When NbTa4Ti3Gd4Ca3NaO28 (P1) is calculated with r2SCAN meta-GGA, the shear modulus is 101 GPa and the Young's modulus is 253 GPa.
We ran r²SCAN+U on V2HfHgO8 (I-4) and found that its shear modulus is 48 GPa and its Young's modulus is 133 GPa.
When PoTe (Fm-3m) is calculated with r²SCAN+rVV10, the shear modulus is 6 GPa and the Young's modulus is 16 GPa.
When SnAu2Th (P6_3/mmc) is calculated with r2SCAN meta-GGA, the shear modulus is 27 GPa and the Young's modulus is 75 GPa.
We ran r²SCAN+U on Mg3CuO4 (I4/mmm) and found that its shear modulus is 108 GPa and its Young's modulus is 267 GPa.
We ran r2SCAN meta-GGA on Ga8Co5 (I4_1/a) and found that its shear modulus is 46 GPa and its Young's modulus is 123 GPa.
We ran r2SCAN meta-GGA on Ruddlesden-Popper Mn2Sr3O7 and found that its shear modulus is 95 GPa and its Young's modulus is 237 GPa.
We ran r2SCAN meta-GGA on Mg2AlTi9N12 (P2/m) and found that its shear modulus is 201 GPa and its Young's modulus is 483 GPa.
We ran r2SCAN meta-GGA on Sn3PbAg3Cu3Si6P12 (R3m) and found that its shear modulus is 40 GPa and its Young's modulus is 101 GPa.
We ran r2SCAN meta-GGA on Au3CsS2 (P-3m1) and found that its shear modulus is 5 GPa and its Young's modulus is 13 GPa.
We ran r²SCAN+rVV10 on tolovkite (IrSbS) (P2_13) and found that its shear modulus is 99 GPa and its Young's modulus is 246 GPa.
We ran r2SCAN meta-GGA on ScCa2N2 (P-3m1) and found that its shear modulus is 24 GPa and its Young's modulus is 63 GPa.
We ran r2SCAN meta-GGA on Ir6Ba7O19 (C2/m) and found that its shear modulus is 48 GPa and its Young's modulus is 125 GPa.
We ran r2SCAN meta-GGA on Li3Ti5O8 (C2) and found that its shear modulus is 111 GPa and its Young's modulus is 280 GPa.
When Hg2GaTe3I (Pmn21) is calculated with r²SCAN+rVV10, the shear modulus is 10 GPa and the Young's modulus is 26 GPa.
When SnGa2Se3 (P6_3mc) is calculated with r²SCAN+rVV10, the shear modulus is 15 GPa and the Young's modulus is 38 GPa.
When Rb6Cr7Te10 (Amm2) is calculated with r2SCAN meta-GGA, the shear modulus is 7 GPa and the Young's modulus is 18 GPa.
We ran r²SCAN+rVV10 on BaMn2OTe2 (Pmmn) and found that its shear modulus is 19 GPa and its Young's modulus is 50 GPa.
When ordered BeTe0.75S0.25 (I-42m) is calculated with r²SCAN+rVV10, the shear modulus is 48 GPa and the Young's modulus is 118 GPa.
When BF13SOC2 (P1) is calculated with r²SCAN+D4, the shear modulus is 3 GPa and the Young's modulus is 7 GPa.
We ran r2SCAN meta-GGA on FeGeS (Pmn2_1) and found that its shear modulus is 119 GPa and its Young's modulus is 278 GPa.
When Ga3AlO6 (R-3) is calculated with r2SCAN meta-GGA, the shear modulus is 115 GPa and the Young's modulus is 296 GPa.
We ran r²SCAN+rVV10 on MgSe2 (Pnnm) and found that its shear modulus is 28 GPa and its Young's modulus is 72 GPa.
When ZrSeS2 (P2_1/m) is calculated with r²SCAN+rVV10, the shear modulus is 24 GPa and the Young's modulus is 60 GPa.